When CaMgIn [P4/nmm] is calculated with LDA (remark: doubtful: it includes the strain energy of another functional's geometry), the formation energy from the elements is -0.38 eV/atom.
When a (110)-oriented orthorhombic CuBiSF<sub>2</sub> surface [#63] (7.3 Å slab) is calculated with HSE06, the avg. NN distance r<sub>NN</sub> is 2.186 Å, the extent of the slab's atomic coordinates along the surface normal is 6.111 Å and the minimum distance between any two atoms is 2.165 Å.